Calculated properties

* orthorhombic Ca2PtO4(100) surface [No. 55], 8.6-Å-thick slab: HSE E_vac − E_CBM 3.67 eV
* cubic HfZrCr4 [No. 216], neutral zirconium antisite on the hafnium site (ZrHf), 24-atom supercell: r²SCAN DOS within ~0.4 eV of EF 0.737 states/eV per atom
* rhombohedral Ba2N [No. 166]: r²SCAN (remark: doubtful) E_f -0.63 eV atom⁻¹
* hexagonal Ca6NiSb2(10-10) surface [No. 189], 14.2-Å-thick slab: r²SCAN workfunction 2.77 eV
* orthorhombic TiSnGe2O8 [No. 71]: SevenNet-0+D3(BJ) (machine-learned potential) bulk modulus 198 GPa
* tetragonal CuGaAl(100) surface [No. 129], 16.3-Å-thick slab: GGA-PBEsol surface formation energy 1.27 J/m²
* rhombohedral Hf3Zr4TiN8 [No. 166], sulfur-on-nitrogen substitution (SN) (next to 3 Hf and 3 Zr), 1/16 substitution: HSE DOS within ~0.4 eV of EF 0.289 states/eV per atom
* monoclinic Hf3S2Se3Te [No. 8], 2D sheet, 1 ML: HSE06+D3 average nearest-neighbor distance 2.611 Å, thickness t measured between outermost atomic centres 3.496 Å, lattice parameter a 3.740 Å, lattice parameter b 19.38 Å
* SrPtAu11 [P-1], neutral Au vacancy (site 2 of 7), 26-atom cell: GGA-PBEsol DOS within ~0.4 eV of EF 0.339 states/eV per atom
* Zr5Al2Sn [Fmmm], neutral Sn-on-Zr antisite (14-fold site), 32-atom cell, from the pure elements: PET-OMat-S (machine-learned potential) energy of formation 0.22 eV
* Nb2Ru3In [P4/mmm], (110) surface, 9.0 Å film: r²SCAN average nearest-neighbor distance 2.617 Å, extent of the slab's atomic coordinates along the surface normal 7.566 Å, min. internuclear distance 2.505 Å
* rhombohedral TiTaZnC(11-20) surface [No. 160], 7.7-Å-thick slab: HISS+SOC (remark: doubtful: it includes the strain energy of another functional's geometry) surface formation energy 2.54 J/m²